r2SCAN+rVV10 gives a random solid solution of Sn₀.₆₁₉Pt₀.₃₈₁Se₂ in P3̄m1 an enthalpy of formation of -0.46 eV per atom.
r2SCAN+rVV10 with HSE06 band edges predicts that Ge_Sb in GeSb₄S₇ in P2₁/m (Wyckoff position 2e (0.85, 0.25, 0.45), at the chemical potential limit most favorable to the defect) (remark: further charges may be stable) has an E_form at the VBM (q = +1) of 0.91 eV and an E_form at the VBM (q = -1) of 1.18 eV.
r2SCAN+rVV10 with HSE06 band edges predicts that Zr_Pa in RbPaS₃ in Pm3̄m (remark: further charges may be stable) has a (+/−) CTL above the VBM of 0.18 eV and a (+/−) CTL below the CBM of 1.94 eV.
hybrid DFT (HSE06) gives F_Te in Ag₂CdSiTeSe₃ in Cm a (+/0) CTL above the VBM of 1.19 eV and a (+/0) CTL below the CBM of 0.02 eV.